We ran r2SCAN+U on NiGeF6 (R-3) and found that its maximum on-site magnetic moment is 1.77 Bohr magnetons, its magnetization is 0.00 T and its energetic preference for ferromagnetism over the lowest-lying alternative ordering is -1 meV per magnetic atom. When Mn2GeO4 (Fd-3m) is calculated with r2SCAN+U, the rigidity modulus is 70 GPa and the modulus of elasticity in tension is 185 GPa.